Compound; Space group; System; Theory; Remark; Density of states within about 0.4 eV of the Fermi energy [states/eV per atom]
AuAg₅; P3̄m1; -; PBEsol; doubtful; 0.258
Sn₂SiGe₃; P3m1; antimony replacing tin (next to 4 Ge), 1 in 8; LDA; -; 0.164